Q: What does rVV10 give for rhombohedral ScBiSeTe2 (No. 166)?
A: The hole mass (harmonic mean over directions) is 0.327 m_e.

Task: estimate the r2SCAN result for rhombohedral Os3Ti2P2 (No. 160) (remark: doubtful: the gap is so narrow that the bands may be inverted).
Answer: hole mass (harmonic mean over directions) 0.268 m_e

Q: What does r2SCAN give for monoclinic Cd2Li2RbKO4 (No. 8)?
A: The hole mass (harmonic mean over directions) is 1.070 m_e, the highest zone-centre vibration of the computed cell is 512.1 cm⁻¹ and the energy of mixing from RbLiCdO2 and KLiCdO2 in the P3m1 structure is 4.507 meV/atom.

Task: estimate the HSE06 result for triclinic AuIn2LuO6 (No. 2) (remark: doubtful).
Answer: hole mass (harmonic mean over directions) 1.367 m_e

Task: estimate the PBEsol result for monoclinic Al2InScN4 (No. 10).
Answer: hole mass (harmonic mean over directions) 0.550 m_e, shear modulus (Hill average) 146.4 GPa, Young's modulus (Hill average) 360.5 GPa, Poisson's ratio (Hill average) 0.231 and longitudinal speed of sound in a polycrystal 8.671 km/s

Q: What does r2SCAN give for monoclinic Tl2LiRbBrCl3 (No. 6) (remark: doubtful)?
A: The hole mass (harmonic mean over directions) is 1.681 m_e.

Task: estimate the TASK result for Cs4TlI5 (I4) (remark: doubtful).
Answer: hole mass (harmonic mean over directions) 3.520 m_e

Task: estimate the r2SCAN+D3(BJ) result for orthorhombic scandium orthovanadate (No. 63) (remark: doubtful).
Answer: hole mass (harmonic mean over directions) 1.991 m_e

Q: What does r2SCAN+rVV10 give for AlBNAs (Amm2) (remark: doubtful)?
A: The hole mass (harmonic mean over directions) is 0.358 m_e.

Task: estimate the PBEsol result for Al2AsSb (Pmn21).
Answer: hole mass (harmonic mean over directions) 0.333 m_e, shear modulus (Hill average) 33.58 GPa, Young's modulus (Hill average) 85.24 GPa, Poisson's ratio (Hill average) 0.269 and Vickers hardness (empirical estimate) 5.070 GPa

Task: estimate the PBEsol result for AlNbO4 (C2/c).
Answer: hole mass (harmonic mean over directions) 1.011 m_e, shear modulus (Hill average) 56.47 GPa, Young's modulus (Hill average) 156.9 GPa, Poisson's ratio (Hill average) 0.389 and longitudinal speed of sound in a polycrystal 7.655 km/s

Q: What does LDA give for LiNbPtZn (F-43m)?
A: The hole mass (harmonic mean over directions) is 0.202 m_e, the shear modulus (Hill average) is 82.69 GPa, the Young's modulus (Hill average) is 216.3 GPa, the elastic constant C11 is 239.3 GPa and the elastic constant C12 is 161.9 GPa.

Task: estimate the LDA result for trigonal InLiKCsCl6 (No. 156).
Answer: hole mass (harmonic mean over directions) 1.749 m_e

Q: What does PBEsol give for Sr2V2O7 (C2/m)?
A: The hole mass (harmonic mean over directions) is 2.818 m_e, the shear modulus (Hill average) is 23.64 GPa, the Young's modulus (Hill average) is 63.16 GPa, the Poisson's ratio (Hill average) is 0.336, the longitudinal speed of sound in a polycrystal is 5.144 km/s and the transverse speed of sound in a polycrystal is 2.555 km/s.

Task: estimate the PBEsol+D3(BJ) result for rhombohedral Mg6SeTe5 (No. 146).
Answer: hole mass (harmonic mean over directions) 0.464 m_e

Task: estimate the PBEsol result for tetragonal PdSr2H4 (No. 139).
Answer: hole mass (harmonic mean over directions) 1.020 m_e, shear modulus (Hill average) 22.92 GPa, Young's modulus (Hill average) 58.21 GPa, elastic constant C11 84.83 GPa and elastic constant C12 18.14 GPa

Task: estimate the PBEsol result for orthorhombic PdCs2Br3Cl (No. 38).
Answer: hole mass (harmonic mean over directions) 3.320 m_e, shear modulus (Hill average) 5.97 GPa, Young's modulus (Hill average) 14.95 GPa, Poisson's ratio (Hill average) 0.252 and longitudinal speed of sound in a polycrystal 2.150 km/s

Q: What does r2SCAN give for Ba2HfPdO6 (Fm-3m) (remark: doubtful)?
A: The hole mass (harmonic mean over directions) is 2.753 m_e.

Q: What does vdW-DF3-opt1 give for tetragonal Ca2K2PAs (No. 99)?
A: The hole mass (harmonic mean over directions) is 1.093 m_e.

Q: What does PBEsol give for rhombohedral strontium dithionate (No. 146) (remark: doubtful)?
A: The hole mass (harmonic mean over directions) is 2.308 m_e.

Task: estimate the r2SCAN result for tetragonal Ba4PTe2I (No. 139).
Answer: hole mass (harmonic mean over directions) 0.641 m_e

Q: What does PBEsol give for orthorhombic Cd4ZnSeTe4 (No. 44)?
A: The hole mass (harmonic mean over directions) is 0.145 m_e, the shear modulus (Hill average) is 15.57 GPa, the Young's modulus (Hill average) is 41.86 GPa, the Poisson's ratio (Hill average) is 0.344 and the longitudinal speed of sound in a polycrystal is 3.359 km/s.

Q: What does r2SCAN give for monoclinic YAcRb2Te3S (No. 6)?
A: The hole mass (harmonic mean over directions) is 0.493 m_e, the highest zone-centre vibration of the computed cell is 207.8 cm⁻¹ and the energy of mixing from Rb2AcYTe4 and Rb2AcYS4 in the P2/m structure is 41.01 meV/atom.

Q: What does PBEsol give for tetragonal K2RbCsOI2 (No. 107) (remark: doubtful)?
A: The hole mass (harmonic mean over directions) is 1.816 m_e.

Q: What does AK13 give for Sr2TeI2 (R-3m)?
A: The hole mass (harmonic mean over directions) is 1.133 m_e.

Task: estimate the PBEsol+D3(BJ) result for triclinic Ga2ZnSSe3 (No. 1).
Answer: hole mass (harmonic mean over directions) 0.293 m_e

Q: What does r2SCAN give for rhombohedral CdPb4Te5 (No. 166)?
A: The hole mass (harmonic mean over directions) is 0.211 m_e.

Task: estimate the r2SCAN result for tetragonal Cu2InPSe4 (No. 121) (remark: doubtful: the gap is so narrow that the bands may be inverted).
Answer: hole mass (harmonic mean over directions) 1.960 m_e

Task: estimate the HSE06 result for cubic YRa2AsO6 (No. 225) (remark: doubtful).
Answer: hole mass (harmonic mean over directions) 1.726 m_e

Task: estimate the PBEsol result for tetragonal LiNaK2Te2 (No. 115) (remark: doubtful).
Answer: hole mass (harmonic mean over directions) 0.650 m_e

Q: What does r2SCAN give for orthorhombic ordered InP0.4As0.6 (No. 44)?
A: The hole mass (harmonic mean over directions) is 0.087 m_e.

Q: What does vdW-DF2 give for trigonal TiLuSbO6 (No. 149) (remark: doubtful)?
A: The hole mass (harmonic mean over directions) is 2.555 m_e.